Q: What does one-shot HSE06 on r²SCAN+rVV10 orbitals and geometries give for an m-HfO2 (-111) slab in vacuum (P21/c, 6 cation layers) (both faces carrying 2 H2O each, La-doped (2 La for Hf, 1 V_O) per 44 Å² cell, dopants just beneath the outermost cation layer) (remark: the same calculation in r2SCAN+rVV10 missed its lab check)?
A: The E_seg vs. slab center (negative favors segregation) is -0.227 eV per La.

Task: estimate the r²SCAN on r²SCAN+rVV10 geometries result for an isolated slab with 6 metal-atom layers built from bulk ferroelectric Pca21 ZrO2 in the (010) orientation (Ps ∥ c, clean 2×1 surface supercell, 1 La_Zr and 1 H_i per 54 Å² cell, placed in cation layer 2) (remark: the same calculation in r2SCAN+rVV10 missed its lab check; the doped film is only metastable with the dopants in the middle).
Answer: E_seg vs. slab center (negative favors segregation) -0.520 eV per La